First-principles data

[r2SCAN meta-GGA] Ga₂Al₂N₃Sb (P3m1), at 5 gigapascals: density of states within about 0.2 eV of the Fermi level = 0.133 states/eV per atom